{"formula": "clean (100)-oriented tungsten surface", "case": "one impact of a neutral 25 eV He atom, incident along the normal, on a line that passes 1.27 Å from W at the top and 1.01 Å from W 1.5 Å below the top, slab at 0 K, at the moment of the greatest force on the projectile", "xc": "r2SCAN molecular dynamics", "remark": "one trajectory, not a mean", "force on the projectile [eV/Å]": 92.1, "distance from the projectile to the nearest W atom [Å]": 1.02, "depth of the projectile (below the host's highest atom, negative above it) [Å]": 0.69, "kinetic energy of the projectile [eV]": 0.62}